First-principles data

compound & space group & case & theory & longest Ta bond length in the first coordination shell [angstrom] & strain along the (010) plane normal [%] \\
\hline
Y3TaO7 & Cmcm & -1% biaxial strain parallel to (010) & r2SCAN meta-GGA & 1.982 & 0.702 \\